Calculated properties

formula & symmetry & system & functional & remark & result \\
\hline
Pd₃Ca₂Si & R3̄m, no. 166 & +2% isotropic strain within the (112̄0) plane & HISS & - & lowest zone-centre optic mode frequency (negative when imaginary) 72.17 cm^-1 \\
Nb₂HfZrN₄ & P3m1, no. 156 & - & MACE-MPA-0 (machine-learned potential) & - & E_f -1.43 eV per atom \\
In₅Sb₃Te₃ & Pmm2, no. 25 & - & PET-OMat-S (machine-learned potential) & - & lowest zone-centre optic mode frequency (negative when imaginary) 22.46 cm^-1 \\
CuLiBaSi & R3m, no. 160 & - & r2SCAN+SOC & - & E_f -0.32 eV per atom \\
Mg3PdGa2Al3 & P-62m & - & r²SCAN & - & ρ_calc 4.160 g cm⁻³; average nearest-neighbor distance ⟨dNN⟩ 2.648 Å \\
Ba₄As₂HBr & R3̄m, no. 166 & -1.5% isotropic strain within the (0001) plane & r²SCAN & without LO-TO splitting & ω_max(Γ) 600 cm^-1 \\
Al₂AgCuNi₄ & Cmmm, no. 65 & - & PBEsol & - & electronic density of states near the Fermi level (within about 0.4 eV) 0.428 states/eV per atom; shear modulus (VRH average) 67.73 GPa; aggregate Young's modulus Y (VRH) 180.4 GPa; highest Γ-point phonon frequency of the simulation cell 331.4 cm^-1; alloy formation enthalpy from the I4/mmm parent compounds Ni₂CuAl and Ni₂AgAl 10.19 meV per atom; νH 0.332 \\
Al₃Ru₄Ta & Pmmm, no. 47 & - & SevenNet-0 (machine-learned potential) & - & volume per atom 14.2 A^3/atom \\
Sn₂Cu₂NiAg₃ & Amm2, no. 38 & - & SevenNet-0 (machine-learned potential) & without LO-TO splitting & ω_max(Γ) 188 cm^-1 \\
elpasolite AlLiK₂H₆ & - & +1.6% isotropic strain within the (001) plane & r2SCAN+D3(BJ)-ATM & - & E(ε) − E(0) 1.066 meV per atom; mean in-plane stress (negative in compression) 0.902 GPa \\
Pt₆VTa & Cmmm, no. 65 & +1.6% isotropic strain within the (001) plane & PBEsol & - & electronic density of states near the Fermi level (within about 0.2 eV) 0.624 states/eV per atom; spin polarization near the Fermi level 18.98 %; largest local spin magnetic moment μ_spin 0.737 μ_B; E(ε) − E(0) 12.49 meV per atom; mean in-plane stress (negative in compression) 8.126 GPa \\
K₄SeSO₆ & P3m1, no. 156 & -3% (0001) biaxial strain, out-of-plane dimension fixed & MS0 & - & E(ε) − E(0) 10.94 meV per atom; mean in-plane stress (negative in compression) -2.956 GPa \\